Simulation summary

rhombohedral Ge2 O3 in R-3, No. 148, holes by HSE06 + SOC => Seebeck coefficient at 900 K (doping 1e+18 per cm³) 595 μV/K, Seebeck coefficient at 900 K (doping 1e+19 per cm³) 398 μV/K, Seebeck coefficient at 900 K (doping 1e+20 per cm³) 212 μV/K, Seebeck coefficient at 900 K (doping 1e+21 per cm³) 101 μV/K